Simulation summary

Calculations on tricarbonyl(cycloheptatriene)molybdenum adsorbed on a full inhibitor layer of butylphosphonic acid (bound by BuPO3H2 + OH* → PC4H10O3* + H2O; 3.4 per nm²), less one molecule per cell, on amorphous SiO$_2$ film surface with an areal OH density of 4.1/nm² (1.45 nm² supercell) with transition-state theory on rev-vdW-DF2//r2SCAN+rVV10 (remark: not checked against measurements; one patch of a glass that a learned potential made; the slab has a lower form; with estimated vibrations) yield a log10[k$_{des}$,mol (s⁻¹)] at 150 °C of 12.4. Calculations on SiCl$_2$N(C(CH$_3$)(NCH(CH$_3$)$_2$))(CH(CH$_3$)$_2$)* decomposition to SiCl$_2$* and iPr-amd* on CoSi(100) with Co/Si termination (iPr-amd: N,N'-diisopropylacetamidinate) with rev-vdW-DF2 (remark: not checked against measurements) yield an energy of reaction with all species adsorbed separately of -0.15 eV.